Calculated properties

The band of the umbrella of CH3 bonded to C (mixed with the wag of CH2 bonded to C and N; 2 modes per cell) at the reacting site before the step O-H* + (O)2Hf(NEtMe)2* → (O)3Hf(NEtMe)* + HNEtMe (earlier: Hf(NEtMe)4 binds at O-H and loses NEtMe as HNEtMe, then the grafted group loses NEtMe as HNEtMe to another O-H) on amorphous SiO₂ with a surface OH density of 4.1 nm⁻² (cell area 1.5 nm²) was studied in DFT-PBEsol (remark: not checked against measurements; one small patch, and a learned potential made the glass), where its infrared intensity (per cell, field normal to the surface) equals 0.7 km/mol.